DFT results

Crystal  Space group  System  Method  Result
rhombohedral Co<sub>2</sub>Pd<sub>2</sub>Ni  R3m  -  PBEsol+DMFT  maximum long-time d-shell magnetic moment in the paramagnetic phase 1.303 μ_B; largest instantaneous d-shell magnetic moment 1.820 μ_B; effective mass enhancement 2.718
LiGaMn2O6  R3  neutral Li vacancy, 40-atom cell  PBEsol+DMFT  maximum long-time d-shell magnetic moment in the paramagnetic phase 2.931 μ_B; largest instantaneous d-shell magnetic moment 3.141 μ_B
Ni3Pt4In  Pmmm  -  PBEsol+DMFT  maximum long-time d-shell magnetic moment in the paramagnetic phase 0.426 μ_B; largest instantaneous d-shell magnetic moment 1.059 μ_B; effective mass enhancement 1.889
GeSe2  I-42d  Nb substituting for Ge, 1 in 10  PBEsol+DMFT  maximum long-time d-shell magnetic moment in the paramagnetic phase 0.783 μ_B; largest instantaneous d-shell magnetic moment 1.737 μ_B